Computed values

Sc5AsSe5 (space group C2/m) by r2SCAN, from the optical spectrum -> Drude plasma energy ħω_p 3.46 eV
AgInLi2 (space group F-43m) by r2SCAN, from the optical spectrum -> Drude plasma energy ħω_p 7.53 eV
Ca3Ni2Sn7 (space group Cmmm), wavelength: 555, thickness: 200 by PBEsol, from the optical spectrum -> Drude plasma energy ħω_p 4.36 eV
Bi2LaMg2 (space group P-3m1) by r2SCAN, from the optical spectrum -> Drude plasma energy ħω_p 3.13 eV
CuRh4 (space group R-3m) by r2SCAN, from the optical spectrum -> Drude plasma energy ħω_p 7.54 eV
AlHf3O (space group Cmcm) by r2SCAN, from the optical spectrum -> Drude plasma energy ħω_p 3.72 eV
FeIr7 (space group Fm-3m), wavelength: 633, thickness: 10 by r2SCAN, from the optical spectrum -> Drude plasma energy ħω_p 6.69 eV
S2Sc4Si (space group C2/m) by r2SCAN, from the optical spectrum -> Drude plasma energy ħω_p 2.77 eV
NbSe4W (space group P-6m2) by r2SCAN, from the optical spectrum -> Drude plasma energy ħω_p 2.03 eV
La4Cu3Bi8 (space group P-42m) by r2SCAN, from the optical spectrum -> Drude plasma energy ħω_p 4.50 eV
B6Fe22W (space group F-43m) by r2SCAN, from the optical spectrum -> Drude plasma energy ħω_p 2.74 eV
SrCaAg (space group P21/c) by r2SCAN, from the optical spectrum -> Drude plasma energy ħω_p 3.05 eV
Cu7Zn9 (space group Pm-3m), wavelength: 633, thickness: 10 by r2SCAN, from the optical spectrum -> Drude plasma energy ħω_p 9.43 eV
Pd8Se (space group I4/mmm) by r2SCAN+rVV10, from the optical spectrum -> Drude plasma energy ħω_p 4.04 eV
CaAl4 (space group I4/mmm) by r2SCAN, from the optical spectrum -> Drude plasma energy ħω_p 4.64 eV
Ca3N (space group P-3m1) by r2SCAN+rVV10, from the optical spectrum -> Drude plasma energy ħω_p 2.66 eV
La3AlC3 (space group Pmma) by r2SCAN, from the optical spectrum -> Drude plasma energy ħω_p 2.55 eV
Sc4P3S (space group Cmmm) by r2SCAN+rVV10, from the optical spectrum -> Drude plasma energy ħω_p 4.14 eV
InLiMg (space group P63/mmc) by r2SCAN, from the optical spectrum -> Drude plasma energy ħω_p 6.37 eV
InSn2Te3 (space group P-3m1) by r2SCAN, from the optical spectrum -> Drude plasma energy ħω_p 3.88 eV
Hf3Zr9O4 (space group R32) by r2SCAN, from the optical spectrum -> Drude plasma energy ħω_p 1.67 eV
Tb4PdGa12 (space group Im-3m) by r2SCAN, from the optical spectrum -> Drude plasma energy ħω_p 3.66 eV
La2NiP2 (space group P63/mmc), wavelength: 633, thickness: 10 by PBEsol, from the optical spectrum -> Drude plasma energy ħω_p 2.09 eV
GeHf2Ni (space group P21/m) by r2SCAN, from the optical spectrum -> Drude plasma energy ħω_p 3.64 eV